DFT results

At the r2SCAN level, the (10-11) face of rhombohedral Mg₄Au₂In [R-3m] (11.9 Å slab) shows a density of states N(E) averaged over approximately EF ± 0.2 eV of 0.418 states/eV per atom.
At the r²SCAN+SOC level, the (110) surface of Zr4WZn3 [P4/mmm] (9.5 Å film) shows a work function φ of 4.22 eV.
According to r2SCAN, cubic calcium hexafluorotitanate [Fm-3m] has an a-axis length of 8.257 angstrom.
According to r2SCAN, a neutral Pd-on-Au antisite (8-fold site) in SrPdAu4 [P-6m2] (36-atom cell, from the pure elements) has an energy of formation of -0.18 eV.
According to SG4, a gold-on-gallium substitution in tetragonal LaCu₂GaGe [I4mm] (substituted fraction x = 1/5) has a density of states N(E) averaged over approximately EF ± 0.4 eV of 0.418 states/eV per atom.
According to PBEsol, neutral lanthanum on the aluminum site (site 2 of 5) in tetragonal La₂AgAl₇ [P-4m2] (relative to the pure elements, supercell of 40 atoms) has an energy of formation of 2.17 eV.
According to MS-B86bl, a neutral tantalum monovacancy (site 1 of 2) in trigonal TiTaNbC₃ [P3m1] (relative to the pure elements, supercell of 48 atoms) (remark: doubtful: it includes the strain energy of another functional's geometry) has an energy of formation of 5.56 eV.
At the PBEsol level, a sodium-on-tantalum substitution in tetragonal TaMoN [P4/nmm] (substituted fraction x = 1/8) shows a density of states N(E) averaged over approximately EF ± 0.4 eV of 0.336 states/eV per atom.